| Formula | Symmetry | Theory | Result | observed |
|---|---|---|---|---|
| Ba3Ti2Tc2O11 | Cmm2 | r²SCAN+U | density 6.35 g/cm³; formation energy with respect to competing phases 33 meV/atom | - |
| BaO2 | P63/mmc | r²SCAN | density 4.81 g/cm³; formation energy with respect to competing phases 248 meV/atom; cohesive energy (E_coh) 4.41 eV/atom | BaO2 (tetragonal, I4/mmm): density 5.43 g/cm³ |
| KMn(SO4)2 | C2/m | r²SCAN+U | density 2.83 g/cm³ | - |
| BaSbO2(OH)3 | P-1 | PBE | density 4.43 g/cm³; formation energy with respect to competing phases 25 meV/atom; cohesive energy (E_coh) 4.28 eV/atom | - |
| ZrTi2S6 | C2/m | r²SCAN+rVV10 | density 3.42 g/cm³; formation energy with respect to competing phases 18 meV/atom; cohesive energy (E_coh) 5.40 eV/atom | - |
| Ni2SbTe2 | P63/mmc | r²SCAN | density 7.56 g/cm³; formation energy with respect to competing phases -36 meV/atom; cohesive energy (E_coh) 3.55 eV/atom; D(EF) 0.44 per eV per atom | - |
| Sc2Mo3Si4 | Pnma | r²SCAN | density 5.82 g/cm³; formation energy with respect to competing phases -74 meV/atom; cohesive energy (E_coh) 5.59 eV/atom; D(EF) 0.26 per eV per atom | - |
| Y6Ni8Zn15 | Fm-3m | r²SCAN | density 7.20 g/cm³; formation energy with respect to competing phases 47 meV/atom; cohesive energy (E_coh) 3.27 eV/atom; D(EF) 0.47 per eV per atom | - |
| NaSH | P21/m | r²SCAN | density 1.83 g/cm³; formation energy with respect to competing phases -90 meV/atom; cohesive energy (E_coh) 2.93 eV/atom | NaSH (rhombohedral, R-3m): density 1.79 g/cm³ |
| Np3Ga8 | P6/mmm | r²SCAN | density 8.68 g/cm³; formation energy with respect to competing phases 160 meV/atom; cohesive energy (E_coh) 3.60 eV/atom; D(EF) 0.46 per eV per atom | - |
| Li4Bi4Cu2S9 | R-3m | r²SCAN+D4 | density 5.43 g/cm³; formation energy with respect to competing phases 85 meV/atom; D(EF) 0.23 per eV per atom | - |
| K2PtAs2 | Cmcm | r²SCAN | density 4.65 g/cm³; formation energy with respect to competing phases 0 meV/atom; cohesive energy (E_coh) 3.25 eV/atom | - |
| Ho2MgSi2 | P4/mbm | PBE | density 6.38 g/cm³; formation energy with respect to competing phases -47 meV/atom; D(EF) 0.32 per eV per atom | - |
| Ta3Co2B4 | C2/m | PBE | density 12.43 g/cm³; formation energy with respect to competing phases 39 meV/atom; cohesive energy (E_coh) 7.25 eV/atom; D(EF) 0.51 per eV per atom | - |
| BiCdO2Br | P21/m | r²SCAN | density 7.10 g/cm³; formation energy with respect to competing phases -31 meV/atom; cohesive energy (E_coh) 3.35 eV/atom | - |
| NaAg(NO2)2 | Cm | r²SCAN | density 3.46 g/cm³; formation energy with respect to competing phases 148 meV/atom | NaAg(NO2)2 (II, Fdd2): density 3.26 g/cm³ (298 K) |